DFT results

* SrGeSe2 [Pmc21], start: r²SCAN: G0W0@r2SCAN minimum over k of E_c(k) − E_v(k) in r2SCAN-based G0W0 1.35 eV, E_g,dir − E_g (G0W0 on r2SCAN) 0.03 eV